| compound | symmetry | theory | energy separation to the next band at the valence band maximum [eV] |
|---|---|---|---|
| SiC2 | P41212 | a calculation of effective masses (r²SCAN on HSE06's structure, without spin-orbit coupling) | 1.27 |
| BN | R3m | a calculation of effective masses (r²SCAN on HSE06's structure, without spin-orbit coupling) | 0.00 |
| GeO6SiSn | P4_2nm | a calculation of effective masses (r²SCAN on HSE06's structure, without spin-orbit coupling) | 0.79 |
| C3La2N6 | R-3c | a calculation of effective masses (r²SCAN on HSE06's structure, without spin-orbit coupling) | 0.00 |